Calculated properties

Formula, Symmetry, System, Method, Mean radial displacement of the defect's first coordination shell (positive outward) [angstrom], Largest displacement magnitude among host-lattice atoms [angstrom]
rhombohedral Ba3MgSe8Y3, R-3m, "point defect Mg_{Se}^0 (6-fold site), 30-site supercell", DFT (r2SCAN), 0.112, 0.125
Ru3Co4Ge2Si2, P3m1, "neutral Ge-on-Si antisite (7-fold site), 33-atom cell", DFT-PBEsol, 0.033, 0.055
tetragonal Ir3Rh, P4/mmm, "point defect Va_{Ir}^0 (next to 8 Ir and 4 Rh), 32-site supercell", DFT (r2SCAN), -0.028, 0.042
trigonal Ge10SiSn, P3m1, "point defect Va_{Ge}^0 (site 3 of 10), 48-site supercell", DFT (r2SCAN), -0.285, 0.449
tetragonal CFe2Ga2Y, P4/mmm, "point defect Va_{C}^0, 24-site supercell", DFT (r2SCAN), -0.050, 0.183
tetragonal GaLa5Te8, I-4, "point defect Va_{La}^0 (site 2 of 2), 28-site supercell", DFT-PBEsol, 0.000, 1.076
SrPd2Au4, I4/mmm, "neutral Sr vacancy, 28-atom cell", DFT (r2SCAN), -0.044, 0.255
tetragonal Al3GaLa, I4mm, "point defect Va_{Al}^0 (4-fold site), 45-site supercell", DFT (r2SCAN), -0.282, 0.411
tetragonal In5RuY, P4/mmm, "point defect Va_{Ru}^0, 28-site supercell", DFT (r2SCAN), -0.042, 0.043
ScHfMo4, F-43m, "neutral Sc vacancy, 24-atom cell", DFT (r2SCAN), -0.006, 0.011
orthorhombic AlN8Sc7, Pmmm, "point defect Va_{N}^0 (site 4 of 4), 32-site supercell", DFT (r2SCAN), 0.076, 0.137
trigonal GaIn7Se8, P3m1, "point defect In_{Se}^0 (site 7 of 8), 48-site supercell", r2SCAN+D3(BJ), -0.126, 0.374
cubic As3Mg4, I-43d, "point defect Va_{Mg}^0, 56-site supercell", DFT (r2SCAN), -0.050, 0.290
hexagonal CaHg2, P6/mmm, "point defect Va_{Ca}^0, 36-site supercell", DFT (r2SCAN), -0.045, 0.121
orthorhombic F5Pd2Rb, Imma, "point defect Va_{Pd}^0 (4-fold site), 32-site supercell", DFT (r2SCAN), 0.313, 0.776
CoAu2Cu3Sn6, P3m1, "neutral Au vacancy (next to 1 Co, 1 Cu and 6 Sn), 36-atom cell", DFT (r2SCAN), -0.082, 0.108